Ni2 Sc5 Sn1 [Fmmm, orthorhombic], Co_Ni center, on 1 of 8 sublattice sites by HSE06 → mean density of states in a window of roughly ±0.4 eV centred on EF 0.682 states/eV per atom
Al1 Pt3 [P4/mbm, tetragonal], Rh_Pt center (site 3 of 3), on 1 of 24 sublattice sites by MS-B86bl → mean density of states in a window of roughly ±0.4 eV centred on EF 0.549 states/eV per atom
As3 Y5 [P-31m, trigonal], Pb_As center, on 1 of 18 sublattice sites by HSE03 → mean density of states in a window of roughly ±0.4 eV centred on EF 0.618 states/eV per atom
Ru1 Ta3 [Pm-3n, cubic], Fe_Ru center, on 1 of 8 sublattice sites by HSE06 → mean density of states in a window of roughly ±0.4 eV centred on EF 0.477 states/eV per atom
Fe9 Ni1 Pd1 Pt1 [Pm, monoclinic], V_Fe^× center (next to 8 Fe, 2 Ni and 2 Pt), periodic cell with 24 atoms by GGA-PBEsol → mean density of states in a window of roughly ±0.4 eV centred on EF 1.130 states/eV per atom, near-EF spin polarization -33.03 %, M_tot per cell 47.16 Bohr magnetons, maximum atom-resolved spin moment 2.817 Bohr magnetons
Ir3 Pt1 Si4 Zr2 [P-4m2, tetragonal], Pt_Ir^× center (5-fold site), periodic cell with 30 atoms by GGA-PBEsol → mean density of states in a window of roughly ±0.4 eV centred on EF 0.373 states/eV per atom
CrTi3C2N2 [P4mm] by r²SCAN+rVV10 → mean density of states in a window of roughly ±0.4 eV centred on EF 0.225 states/eV per atom, maximum atom-resolved spin moment 2.296 Bohr magnetons
La8SiBi5 [I-4] by r²SCAN+D3(BJ)-ATM → mean density of states in a window of roughly ±0.4 eV centred on EF 0.896 states/eV per atom
Au2 Ir1 La4 Rh3 [Cm, monoclinic] by BLYP → mean density of states in a window of roughly ±0.4 eV centred on EF 0.635 states/eV per atom
In1 Te1 Zr1 [P4/nmm, tetragonal], Se_Te center, on 1 of 8 sublattice sites by HSEsol → mean density of states in a window of roughly ±0.4 eV centred on EF 0.400 states/eV per atom
C1 Fe2 Si1 U1 [Cmcm, orthorhombic] by HSE06 → mean density of states in a window of roughly ±0.4 eV centred on EF 0.271 states/eV per atom, near-EF spin polarization -40.58 %, maximum atom-resolved spin moment 1.533 Bohr magnetons
Al1 Hf1 Pt1 Rh1 [I-4m2, tetragonal], Ga_Al center, on 1 of 8 sublattice sites by GGA-PBEsol → mean density of states in a window of roughly ±0.4 eV centred on EF 0.332 states/eV per atom